Calculated properties

Q: What does PET-OMat-S (machine-learned potential) give for ZnO (zinc oxide) ([1-100], [11-20] shear strain component = +4.5%)?
A: The lowest zone-center optical phonon frequency (negative if imaginary) is 93.88 1/cm.